DFT results

At the r²SCAN level, TmLa3 (P6_3/mmc, hexagonal) shows an atomic volume of 36.4 A^3/atom.
According to r2SCAN, for the best-conducting or the mean polarisation, InLa4O3 (P6_3/mmc, hexagonal) (remark: above a zero of ε1 at 3.18 eV that is too damped to count) has a lowest plasmon excitation energy (polarization-averaged or polarized along the best-conducting direction) of 12.80 eV.
According to HSE06, Zn4GeSiS4 (R3m) (temperature: 300) has a BTE-calculated κ_latt in the direction of easiest heat flow at 300 K (DFT-HSE06) of 24.41 W m-1 K-1, a direction-averaged LTC in the isotopically pure limit at 300 K (phonon BTE at the HSE06 level) of 24.95 W m-1 K-1, a 4ph share of the total scattering rate of heat-carrying phonons at 300 K (HSE06 phonon BTE) of 12.5 %, a Λ at κ_cum/κL = 0.5 (HSE06 phonon BTE, 300 K) of 372.1 nm, an a-axis lattice thermal conductivity at 300 K (BTE, HSE06) of 24.41 W m-1 K-1 and a lattice thermal conductivity κb at 300 K from HSE06 BTE calculations of 24.41 W m-1 K-1.
At the optB86b-vdW level, Li2BaIr (Cmcm) shows a density of 6.34 g/cm^3, an E_hull (compound itself excluded from the hull) of 130 meV atom⁻¹ and a DOS(EF) of 0.44 per eV per atom.